Al₂VO₄ (Imma) by HSE06 => calculated E_gap 2.48 eV
K2LiAlH6 (Fm-3m) by r2SCAN => shear modulus 27 GPa, tensile modulus 63 GPa
CoPtSi (Pnma) by r2SCAN => formation enthalpy -0.47 eV per atom
CuSeS3 (P-1) by r2SCAN+rVV10 => mean atomic volume 21.2 Å3/atom